Calculated properties

Crystal  Symmetry  Theory  States at the Fermi level [per eV per atom]
Pt5AuZn6  Cmmm  DFT-r2SCAN  0.19